Calculated properties

formula	symmetry	system	theory	remark	result
titanium disilicide (TiSi$_{2}$)	Fddd	Ag on the Si site, a < b < c axis setting	PBEsol + defect scattering theory	not checked against measurements	orientationally averaged specific residual resistivity (dilute limit) 21.5 μΩ cm per at.%
cobalt disilicide (CoSi$_{2}$)	Fm$\bar{3}$m	interstitial S	LAK + defect scattering theory	not checked against measurements	specific residual resistivity (dilute limit) 7.47 μΩ cm per at.%